Calculated properties

Formula	Space group	Case	Theory	Median mean free path of heat carriers [nm]	v_median of heat-carrying phonons [km/s]	Median phonon scattering time for heat-carrying modes [ps]
Mg3SeS2	Immm	at 300 K	r²SCAN	35	3.6	8.8
NiIn2SnO6	R3	at 600 K	r2SCAN+U	39	3.1	10
Ba3CoScO6	R-3c	600 K	r2SCAN+U	11	2.9	4.6
CaPdF4	I4/mcm	300 K	r²SCAN	26	2.6	8.6